- Sc3Ga2N5 (C2/m), -2.25% biaxial strain in the (100) plane: PET-OMAD-S+D3(BJ) (machine-learned potential) strain energy 14.80 meV per atom, average in-plane normal stress (+ tensile, − compressive) -10.57 GPa
- Li2MnFeO4 (P2), under biaxial strain of -0.5% in the (001) plane: PET-OMat-S (machine-learned potential) strain energy 0.294 meV per atom, average in-plane normal stress (+ tensile, − compressive) -0.997 GPa
- wurtzite MgTe, +3% axial strain along [1-100] at fixed cross-section: PET-OMAD-S (machine-learned potential) strain energy 4.686 meV per atom, uniaxial tensile stress (negative in compression) 1.484 GPa
- hcp Mg (P63/mmc), +2% biaxial strain parallel to (0001), zero out-of-plane strain: EAM (force field) strain energy 5.614 meV per atom, average in-plane normal stress (+ tensile, − compressive) 1.946 GPa